DFT results

## AlBi2Cs3 (P2_1/c)
G0W0 with spin-orbit coupling results
computed energy band gap: 1.3 eV

## Ba3NiO5Sr (P4/nmm)
r2SCAN+U results
G-modulus: 42 GPa
modulus of elasticity in tension: 110 GPa

## O6RuTiY (C2/m)
HSE06 results
computed energy band gap: 2.7 eV

## NbO8V3 (Cm)
r2SCAN+U results
G-modulus: 56 GPa
modulus of elasticity in tension: 151 GPa

## Al5Au3Yb2 (Cmc2_1)
r²SCAN results
bulk modulus B0: 96 GPa

## BaHgSnSr (P4/nmm)
r2SCANh results
computed minimum direct energy gap: 0.76 eV
density: 6.44 g cm⁻³
formation energy with respect to competing phases: -6 meV/atom

## Bi2S2Te (R3m)
derived from AMSET without the carriers' screening of phonons (r2SCAN's bands fitted to HSE06's, with spin-orbit coupling), and from the phonons' Boltzmann equation (r2SCAN+rVV10) results
maximum p-type thermoelectric figure of merit at 600 K (κL scaled from 300 K): 0.42

## InNaP4Sn2 (I-4)
HSE06 results
computed minimum direct energy gap: 1.20 eV